Simulation summary

With HISS, we obtain for the Pd-Fe-Cu-Ni compound PdFe3CuNi2 (P1, #1) a net magnetic moment of 1.64 μB/atom. With HISS, we obtain for a (110) slab of Gd-Ag-Zn compound Gd2AgZn (P4/mmm, #123) (5.1 Å slab) a net magnetic moment of 4.09 μB/atom. With DFT-r2SCAN, we obtain for a (100)-oriented film of CuFeSb (copper iron antimonide) (thickness ≈ 8 Å, Mn substituted for the outermost Cu) a net magnetic moment of 1.42 μB/atom. With rVV10, we obtain for a sheet of MgMoF6 (C2/m) (2 layers) a net magnetic moment of 0.25 μB/atom. With r2SCAN+rVV10, we obtain for antiperovskite Cr3NAs a net magnetic moment of 0.71 μB/atom. Calculations on FeCuAl (P4/nmm) with DFT-r2SCAN yield a net magnetic moment of 0.78 μB/atom. Calculations on the (11-20) surface of FeCo3Pd2 (P-3m1) (7.8 Å film) with DFT-HSE06 yield a net magnetic moment of 1.67 μB/atom. With DFT-r2SCAN, we obtain for the Mg-Gd-Ni compound Mg3Gd2Ni2 (Cmmm, #65) a net magnetic moment of 2.10 μB/atom.